Crystal & Space group & System & Functional & Electron affinity χ [eV] \\
\hline
Cd5 S3 Se2 (100) surface & No. 71 & 7.7 Å thick layer & SCAN+rVV10 & 4.90 \\
Br6 Sn1 Zr1 & No. 12 & isolated sheet, 1L nanosheet & r²SCAN+D3(BJ) & 4.35 \\